Simulation summary

Crystal & Space group & System & Theory & Mean density of states in a window of roughly ±0.2 eV centred on EF [states/eV per atom] \\
\hline
Al3Au2Ba & #12 & (110) surface plane, 12.5 Å thick film & MS0 & 0.461 \\
Ag2AsSe3 & #44 & - & MS0 & 0.423 \\
AlZnTi2 & #123 & (110) surface plane, 9.9 Å thick film & hybrid DFT (HSE06) & 0.751 \\
body-centered cubic Ta & - & (311) surface plane, 5.4 Å thick film & hybrid DFT (HSE06) & 0.804 \\